Simulation summary

crystal & symmetry & method & remark & energy of mixing from CdZn4Te5 and CdMg4Te5 in the Cm structure [meV/atom] \\
\hline
CdMg2Zn2Te5 & Pm & HSE & doubtful: it includes the strain energy of another functional's geometry & 9.356 \\